Ga₃Al₃N₂P₄ [Cm], (010) in-plane biaxial strain of -0.8% by DFT-LDA → longest distance from P to its first shell of neighbours 2.414 Å, strain normal to the (010) plane 0.639 %
TaWMo₄P₆ [Pmm2] by DFT (PBEsol) → longest distance from P to its first shell of neighbours 2.490 Å
VP₂O₇ [P2₁], (100) in-plane biaxial strain of +1.2% by DFT (PBE) → longest distance from P to its first shell of neighbours 1.622 Å, strain normal to the (100) plane -0.582 %
Ga₃AlP₂As₂ [Pm], (001) in-plane biaxial strain of +1.6% by DFT (PBE) → longest distance from P to its first shell of neighbours 2.440 Å, strain normal to the (001) plane -0.764 %
nickel hexathiohypodiphosphate [C2/m], (001) in-plane biaxial strain of +3% by PBE+D3(BJ) → longest distance from P to its first shell of neighbours 2.167 Å, strain normal to the (001) plane -1.247 %
Al6AsP2Sb3 [Cm], -1.6% uniaxial strain along [001] by DFT (PBE) → longest distance from P to its first shell of neighbours 2.481 Å, mean transverse strain 0.407 %
CuRu₂P₂I₂ [F-43m], ε_[111] = +1%, uniaxial by DFT (PBE) (remark: doubtful) → longest distance from P to its first shell of neighbours 2.454 Å, mean transverse strain -0.215 %
TaNbP2 [Pmm2], +1% uniaxial strain along [100] by DFT (PBEsol) → longest distance from P to its first shell of neighbours 2.525 Å, mean transverse strain -0.262 %
InGaAlP₃ [Cm], (100) in-plane biaxial strain of +1.6% by r2SCAN meta-GGA → longest distance from P to its first shell of neighbours 2.567 Å, strain normal to the (100) plane -0.891 %
AlB₂N₂P [Cm], (001) in-plane biaxial strain of -1% by r2SCAN+D3(BJ) → longest distance from P to its first shell of neighbours 2.026 Å, strain normal to the (001) plane 0.390 %
Al₃P₂As [Imm2], (001) in-plane biaxial strain of +0.8% by DFT-LDA → longest distance from P to its first shell of neighbours 2.373 Å, strain normal to the (001) plane -0.838 %
Nb2AsP [Imm2], -2.25% biaxial strain in the (001) plane by DFT-LDA → longest distance from P to its first shell of neighbours 2.499 Å, strain normal to the (001) plane 2.429 %
diphosphorus triselenide [P2₁/c], ε_[100] = +1.2%, uniaxial by PBE+D3(BJ) → longest distance from P to its first shell of neighbours 2.350 Å, mean transverse strain -0.138 %
MnP-type CrP [Pnma], +0.75% biaxial strain in the (001) plane by DFT (PBEsol) → longest distance from P to its first shell of neighbours 2.579 Å, strain normal to the (001) plane -0.478 %
MnCoP [Pnma], (100) in-plane biaxial strain of -1.5% by DFT (PBEsol) → longest distance from P to its first shell of neighbours 2.467 Å, strain normal to the (100) plane 1.492 %
bismuth orthophosphate [Cmcm], under 3 GPa by DFT (PBEsol) → longest distance from P to its first shell of neighbours 1.552 Å, change in volume -3.079 %